GGA-PBEsol run on CdCl₂F₂Rb₂ (I4/mmm) (remark: without LO-TO splitting) finished: highest-frequency Γ mode without LO–TO splitting = 311 cm-1
HSE run on ordered Si₀.₅Sn₀.₅(001) (P4₃22), H-terminated 4.5 Å slab finished: ionization potential (IP) = 5.9 eV
r2SCAN+SOC run on AuRu₄Sc₅ (P4/mmm) finished: density of states N(E) averaged over approximately E_F ± 0.2 eV = 0.526 states/eV per atom
HSE run on FeGeNb(010) (Pnma), t_film = 5.7 Å (remark: doubtful: it includes the strain energy of another functional's geometry) finished: E_surf = 2.7 J m-2
r²SCAN run on CaO₄Pu(112̄0) (R3̄m), t_film = 7.7 Å finished: electron affinity = 4.5 eV
PBEsol+SOC run on Ge₃Pu(111) (Pm3̄m), t_film = 4.8 Å (remark: not the ground state) finished: E_surf = 1.2 J m-2
r2SCAN+rVV10 run on CdCrF6 (R-3), neutral Cd-on-Cr antisite, 32-atom cell finished: total magnetization of the cell = 4 Bohr magnetons, max. atomic spin moment m_s = 1.394 Bohr magnetons
HSE run on HfAgCuIn (F-43m), (110) surface, 6.9 Å film finished: density of states N(E) averaged over approximately E_F ± 0.2 eV = 0.530 states/eV per atom
PBEsol+DMFT run on Ir₃Ru₂Zn (P4/mmm) finished: theoretical energy band gap = 0.0 eV
HSEsol run on CaMgSn6 (P4/mmm), neutral Ca-on-Mg antisite, 32-atom cell finished: density of states N(E) averaged over approximately E_F ± 0.4 eV = 0.379 states/eV per atom
HSE run on Ag₃Au₃In₂ (P3m1) (remark: doubtful) finished: density of states N(E) averaged over approximately E_F ± 0.2 eV = 0.288 states/eV per atom
vdW-DF2 run on CGaNbTi (P6₃mc), neutral gallium vacancy (VGa), 32-atom supercell, elemental reference states (remark: doubtful: it includes the strain energy of another functional's geometry) finished: formation energy = 2.0 eV